Simulation summary

Crystal, Space group, Case, Method, Remark, Electron affinity χ [eV]
Sb2SeTe2, R3m, "freestanding sheet, 1 layer", RPBE+D3(BJ), doubtful, 3.9